## SiH3SiHSiH3 adsorbed on Si-terminated NiSi2(111) precovered with 1.7 PF3 per nm², 1.15 nm² cell
RPBE//rev-vdW-DF2 results
remark: the same calculation in rev-vdW-DF2 missed its lab check on clean surfaces; an adsorbed state may be short-lived
formation energy (against SiH4(g) and H2(g)): -0.10 eV
change in adsorption energy from the clean surface (positive if weaker): -0.08 eV

## NH2 adsorbed on Ir(111) precovered with 1.2 (Cp) per nm², 1.61 nm² cell
r²SCAN+rVV10//rev-vdW-DF2 results
remark: the same calculation in rev-vdW-DF2 missed its lab check on clean surfaces
formation energy (against NH3(g) and H2(g)): -0.42 eV

## Ti(CH3C(CH3)O)* on Si/Ti-terminated Ti5Si3(0001)
RPBE//rev-vdW-DF2 results
remark: the same calculation in rev-vdW-DF2 missed its lab check
formation energy (against Ti(s), CH4(g), H2O(g) and H2(g)): 1.73 eV

## SiH3 adsorbed on Si-terminated CoSi2(111) precovered with 2.7 Me-amd per nm², 1.49 nm² cell, Me-amd: N,N'-dimethylacetamidinate
optB88-vdW//rev-vdW-DF2 results
remark: the same calculation in rev-vdW-DF2 missed its lab check on clean surfaces; the layer has a lower arrangement that the search missed
formation energy (against SiH4(g) and H2(g)): -1.16 eV

## Hf(NH3)I2 adsorbed on Hf/N-terminated HfN(100)
RPBE//rev-vdW-DF2 results
remark: the same calculation in rev-vdW-DF2 missed its lab check
formation energy (against Hf(s), HI(g), NH3(g) and H2(g)): -3.72 eV

## CC(O)CHCO adsorbed on Rh(100)
r²SCAN+rVV10//rev-vdW-DF2 results
remark: the same calculation in rev-vdW-DF2 missed its lab check
formation energy (against CH4(g), H2O(g) and H2(g)): 5.37 eV

## SiH3 adsorbed on Si-terminated NbSi2(10-12) precovered with 6.5 Br per nm², 1.53 nm² of surface per periodic cell
RPBE//rev-vdW-DF2 results
remark: the same calculation in rev-vdW-DF2 missed its lab check on clean surfaces; the surface itself rearranges
formation energy (against SiH4(g) and H2(g)): 0.50 eV
change in adsorption energy from the clean surface (positive if weaker): 0.91 eV

## interstitial H near the interface of orthorhombic HfO2(100) on amorphous SiO2, 1.8 Å into the amorphous SiO2 from interface 1, bonded to 1 O at charge +1, bonded to 1 Si at charge -1, Fermi level at the VBM of orthorhombic HfO2, against H2 molecules
hybrid DFT (HSE06) results
remark: one site in one model; the H stays a proton, with its electrons on the stack's own atoms; not checked against measurements
formation energy (charge 0): 1.75 eV

## SiH2I adsorbate on Ni/Si-terminated NiSi(111) with a preadsorbed iPr-dad density of 0.6 nm⁻², 1.54 nm² cell, iPr-dad: 1,4-diisopropyl-1,4-diazabutadiene
r²SCAN+rVV10//rev-vdW-DF2 results
remark: the same calculation in rev-vdW-DF2 missed its lab check on clean surfaces
formation energy (against SiH4(g), HI(g) and H2(g)): -2.03 eV

## SiH2CH3 adsorbed on Si-terminated IrSi(011) (axes b < a < c) precovered with 8.9 CH3 per nm², 1.57 nm² of surface per periodic cell
RPBE//rev-vdW-DF2 results
remark: the same calculation in rev-vdW-DF2 missed its lab check on clean surfaces; the layer has a lower arrangement that the search missed
formation energy (against CH4(g), SiH4(g) and H2(g)): 1.09 eV
change in adsorption energy from the clean surface (positive if weaker): 1.67 eV

## near-interface Zn_Si in an a-SiO2/a-InGaZnO4 stack, 5.3 Å into the amorphous SiO2 from interface 1, at a site bonded to 4 O, Fermi level at the VBM of amorphous InGaZnO4, against hcp Zn and Si
hybrid DFT (HSE06) results
remark: one site in one model; a hybrid's energy for a metal is a doubtful reference; not checked against measurements
formation energy (charge 0): 8.80 eV
formation energy (charge -1): 11.36 eV
formation energy (charge -2): 13.86 eV

## SiClI adsorbed on Si-terminated Mo5Si3(110)
optB88-vdW//rev-vdW-DF2 results
remark: the same calculation in rev-vdW-DF2 missed its lab check
formation energy (against HCl(g), SiH4(g), HI(g) and H2(g)): -2.86 eV

## near-interface N_O in an a-HfO2/a-In3GaZn2O8 stack, 6.4 Å into the amorphous In3GaZn2O8 from interface 1, at a site bonded to 1 Ga + 2 In + 1 Zn, Fermi level at the VBM of amorphous In3GaZn2O8, against N2 molecules and O2 molecules
DFT (r2SCAN) results
remark: one site in one model; not checked against measurements
formation energy (charge 0): 4.84 eV
formation energy (charge -1): 5.76 eV

## Al(CH3)2 adsorbed on the PF3-precovered (3.2 nm⁻²), Al/Ni-terminated NiAl(110) surface, 0.94 nm² of surface per periodic cell
RPBE//rev-vdW-DF2 results
remark: the same calculation in rev-vdW-DF2 missed its lab check on clean surfaces
formation energy (against Al(s), CH4(g) and H2(g)): 1.39 eV
change in adsorption energy from the clean surface (positive if weaker): 0.57 eV

## N* on Si-terminated tetragonal WSi2(112) with additional Si preadsorbed at a coverage of 14.5 nm⁻², 1.24 nm² of surface per periodic cell
rev-vdW-DF2 results
remark: this method missed its lab check on clean surfaces; the search may have missed a lower arrangement of the layer
formation energy (against NH3(g) and H2(g)): -0.88 eV
change in adsorption energy from the clean surface (positive if weaker): -0.75 eV

## C2H5 on ruthenium(0001) with a Me-amd precoverage of 3.1 per nm², 1.59 nm² cell, Me-amd: N,N'-dimethylacetamidinate
rev-vdW-DF2 results
remark: this method missed its lab check on clean surfaces
formation energy (against CH4(g) and H2(g)): 1.45 eV